## PtGeS [Pca2_1]
DFT-PBE results
net moment: 0.00 μB per atom

## Tl2CdBrCl3 [P2_1/m]
DFT-PBE results
volume: 35.7 Å³ per atom

## TlBa2O3Br [P4/nmm]
DFT-r2SCAN results
volume: 21.2 Å³ per atom

## GdAl2C2 [P-3m1]
DFT-r2SCAN results
energy of formation: -0.39 eV per atom

## RbCaScF6 [Ima2]
DFT-r2SCAN results
net moment: 0.00 μB per atom

## CsHSe [R3m]
DFT-HSE06 results
calculated least direct gap: 3.71 eV

## AuCdSn [F-43m]
DFT-PBEsol results
net moment: 0.00 μB per atom

## Os2VAl [Fm-3m]
DFT-r2SCAN results
energy of formation: -0.57 eV per atom

## LiInSe2 (lithium indium diselenide) [P-4m2]
DFT-r2SCAN results
net moment: 0.00 μB per atom

## Hf2Ag [I4/mmm]
DFT-r2SCAN results
energy of formation: -0.10 eV per atom

## GeCl4 [P21/c]
r2SCAN+D4 results
remark: without LO-TO splitting
top optical phonon: 454 cm⁻¹

## CsHgSb [P-6m2]
r2SCAN+rVV10 results
calculated band gap: 0.00 eV